DFT results

r²SCAN predicts that the (001) face of SrCu₃As₂ in C2/m has an electron work function of 2.5 eV.